Computed values

Substitutional aluminum on the titanium site in RuTi (#221) was studied in r²SCAN, where its Al Bader charge equals 1.87 e, its local magnetic moment on Al equals 0.0 μB, its trace of the relaxation volume tensor equals -2.2 Å3, its minimum Al-Ru distance equals 2.66 angstrom and its minimum Al-Ti distance equals 3.02 angstrom.